Computed values

Task: estimate the RPBE ΔSCF on r2SCAN+rVV10 geometries result for a surface Ru atom (bonded to H and 9 Ru; 1.2 Å below the adsorbate-free surface's top heavy atom) beside intact adsorbed SiH2(NHtBu)2 on (2×2)-O_hcp/Ru(0001) at θ_O = 0.25 (adsorption density 0.57 nm⁻²) (remark: its lab check passed, but had no case like this; at best metastable, as a reacted form is lower).
Answer: core-level Ru 3d5/2 binding energy (from the Fermi level, calibrated to one measured line) 279.62 eV and core-level Ru 3d5/2 binding-energy shift (relative to the substrate's own line) -0.37 eV

Task: estimate the RPBE ΔSCF on r2SCAN+rVV10 geometries result for a Ru atom (in C5H5Ru; bonded to 5 C, and to 4 Ta of the surface) of the adsorbed product of the step RuCp2 → Ru(C5H5)* + C5H5* on Ta(110) (clean surface) (adsorption density 0.81 nm⁻²) (remark: its lab check passed, but had no case like this; its calibration, in a metal, may not carry over; the product may have lower forms; less sure for a transition metal in a compound).
Answer: core-level Ru 3d5/2 binding energy (from the Fermi level, calibrated to one measured line) 279.50 eV

Task: estimate the PBEsol ΔSCF on r2SCAN+rVV10 geometries result for a Ru atom (in a molecule with no bond to the surface; bonded to 10 C) of intact adsorbed RuCp2 on Al2O3 (amorphous, 7.2 surface OH per nm²) (adsorption density 0.90 nm⁻²) (remark: its lab check passed, but had no case like this; one small patch, and a learned potential made the glass; the surface is metastable, as it has a lower form; its calibration, in a metal, may not carry over; less sure for a transition metal in a compound).
Answer: core-level Ru 3d5/2 binding energy (from the vacuum level of the adsorbate-free surface, calibrated to one measured line) 285.14 eV